With GGA-PBEsol, we obtain for the cubic Ru (111) surface (space group Fm-3m) (8.7 Å slab) a specific surface energy of 2.84 J/m^2.
With rev-vdW-DF2, we obtain for a 2D form of tetragonal CuSnO2 (space group P4mm) (2-layer slab) a mean nearest-neighbor separation of 2.020 Å, a vertical height h between the lowest and highest atoms of 6.062 Å and a mean interlayer distance of 4.499 Å.
With HSE06@PBE, we obtain for Bi substituting for S in a sheet of Al2SeS (1 in 8) (remark: doubtful) an electron affinity χ of 4.89 eV.
Calculations on rhombohedral Ag2FeNi3O8 (space group R-3m) with MACE-MPA-0 (machine-learned potential) yield a bulk modulus K of 135 GPa.
With DFT-LDA, we obtain for the point defect Pb(Ga) (site 3 of 3) in triclinic ordered Ga0.75Al0.25As0.5P0.5 (space group P1) (1 in every 12 substituted) (remark: doubtful: it includes the strain energy of another functional's geometry) an energy of substitution of 2.03 eV.
Calculations on Sn substituting for In in InAl2P2As (space group P3m1) (1 in 4) with GGA-PBEsol (remark: doubtful) yield a total spin magnetic moment of the cell of 0.441 μ_B and a largest on-site spin moment of 0.064 μ_B.
With GGA-PBEsol, we obtain for a neutral Si vacancy (next to 3 Ge and 1 Si) in Ge5Si2 (space group P-1) (28-atom cell, Ge-rich) an energy of formation of 2.58 eV.
Calculations on a neutral Se-on-W antisite (next to 6 Se) in WMoSe3Te (space group P3m1) (36-atom cell, from the pure elements) with DFT-LDA (remark: doubtful: it includes the strain energy of another functional's geometry) yield an energy of formation of 4.29 eV.
With HSE06@PBE, we obtain for the orthorhombic ordered Cs0.5Rb0.5O (100) surface (space group Imm2) (6.3 Å slab) an IP of 3.21 eV.
Calculations on the hexagonal Ni6MoSi6 (10-11) surface (space group P6/mmm) (11.0 Å slab) with GGA-PBE yield a work function Φ of 4.94 eV.
Calculations on a 2D form of GeTe with HSE03 yield an electron affinity χ of 3.31 eV.
Calculations on tetragonal ordered ZnSe0.5Te0.5 (space group P-4m2) with GGA-PBEsol yield a bulk modulus K of 57 GPa.
With DFT-LDA, we obtain for a sheet of WMoTe4 (remark: doubtful: it includes the strain energy of another functional's geometry) a heat of formation of -0.12 eV per atom.
With HSE03, we obtain for the rhombohedral ordered In0.8Al0.2P0.6As0.4 (11-20) surface (space group R3m) (8.3 Å slab) an electron affinity χ of 3.79 eV.
With r2SCAN+D3(BJ), we obtain for a 2D form of trigonal ordered InTe0.5Se0.5 (space group P3m1) (2-layer slab) a theoretical minimum direct energy gap of 1.218 eV.
With GGA-PBE, we obtain for a thin film exposing the (11-20) face of ordered Sc0.5In0.5N (around 8 Å thick, {110} surface in the parent cubic setting) an IP of 3.91 eV.
Calculations on the orthorhombic ordered Si0.5Ge0.5 (001) surface (space group Pmma) (11.1 Å film with H-terminated surfaces) with HSEsol yield a theoretical minimum direct energy gap of 1.773 eV.
With SevenNet-0 (machine-learned potential), we obtain for a neutral Zr-on-Ti antisite in ZrTiSe3Te (space group Pm) (24-atom cell, from the pure elements) (remark: doubtful: it includes the strain energy of another functional's geometry) an energy of formation of -0.29 eV.
Calculations on the rhombohedral LaOF (0001) surface (space group R-3m) (6.7 Å slab) with HSE06@PBE yield a theoretical band gap of 5.80 eV.
With revPBE, we obtain for Hf6Al2CN (space group C2/m) (remark: doubtful: it includes the strain energy of another functional's geometry) a heat of formation of -0.79 eV per atom.
Calculations on the orthorhombic TiSnS4 (110) surface (space group Imma) (7.5 Å slab) with PET-OMAD-S (machine-learned potential) yield a specific surface energy of 0.38 J/m^2.
With GGA-PBEsol, we obtain for the point defect Ta(Ti) in orthorhombic Pb3ZrTi2O9 (space group Cmm2) (1 in every 4 substituted) a theoretical maximum gap around the Fermi energy of 2.448 eV and a theoretical energy gap between occupied and unoccupied states of 0.000 eV.
With DFT-LDA, we obtain for the point defect Ni(Si)^× in tetragonal ScNi2Si2 (space group I4/mmm) (25-atom supercell) (remark: doubtful: the average over energy may be far from the value at the Fermi level itself, and can even change the other way) a mean density of states in a window of roughly ±0.4 eV centred on EF of 0.688 states/eV per atom.
With GGA-PBE, we obtain for rhombohedral RhCo (space group R-3m) a mean density of states in a window of roughly ±0.4 eV centred on EF of 1.421 states/eV per atom, a degree of spin polarisation around EF of -30.02 % and a largest on-site spin moment of 1.877 μ_B.